First-principles data

Within G0W0@ωB97X-D3(BJ)//ωB97X-D3(BJ), gaseous 1-C4F8 (name: octafluoro-1-butene) (remark: not checked against measurements) is found to have a negative of the energy of occupied level 18 relative to vacuum, counted from the highest, degenerate levels grouped of 27.3 eV, a negative of the energy of occupied level 19 relative to vacuum, counted from the highest, degenerate levels grouped of 39.1 eV, a negative of the energy of occupied level 20 relative to vacuum, counted from the highest, degenerate levels grouped of 39.5 eV and a negative of the energy of occupied level 22 relative to vacuum, counted from the highest, degenerate levels grouped of 40.5 eV.